DFT results

Q: What does DFT-LDA give for IrPt (P4/nmm)?
A: The density of states within about 0.4 eV of the Fermi level is 1.169 states/eV per atom.

Task: estimate the r2SCAN meta-GGA result for Zn substituting for In in Pd3In (Pmmn) (1 in 8).
Answer: density of states within about 0.4 eV of the Fermi level 0.484 states/eV per atom

Q: What does DFT (PBEsol) give for a CdHg4ZnS6(010) slab (No. 8) (6.1 Å film)?
A: The computed band gap is 1.22 eV.

Task: estimate the PET-OMAD-S (machine-learned potential) result for a Hf2Ge(101) slab (No. 140) (8.2 Å film).
Answer: surface energy 2.02 J/m2

Task: estimate the DFT (PBEsol) result for a neutral Zr vacancy in ZrCrB (P4/nmm) (24-atom cell, from the pure elements).
Answer: formation energy 4.95 eV

Q: What does HSE12s give for the (010) surface of In2ZrF6 (C2/m) (7.7 Å film)?
A: The ionization energy is 7.26 eV.

Q: What does DFT-LDA give for Zr4NiGe (No. 97) (remark: doubtful: it includes the strain energy of another functional's geometry)?
A: The formation energy is -0.50 eV/atom.

Task: estimate the r2SCAN-L result for a Zr2Ni4ZnAl(11-20) slab (No. 164) (10.1 Å film).
Answer: work function 4.25 eV

Task: estimate the DFT-LDA result for a sheet of CaMnCl4 (P2/m) (2 layers).
Answer: ionization energy 6.81 eV

Q: What does SevenNet-l3i5 (machine-learned potential) give for an Y5IrZn4(110) slab (No. 123) (7.4 Å film)?
A: The surface energy is 0.71 J/m2.

Task: estimate the DFT (PBEsol) result for a sheet of Hf4TiSSe9.
Answer: ionization energy 5.42 eV

Q: What does HSE06 hybrid DFT give for a vanadium-for-Cr substitution in CrPO5 (No. 9) (1 in 4)?
A: The computed widest gap near the Fermi level is 3.386 eV, the computed gap between filled and empty levels is 3.386 eV, the net spin moment of the cell is 3 μB and the largest spin moment on one atom is 0.907 μB.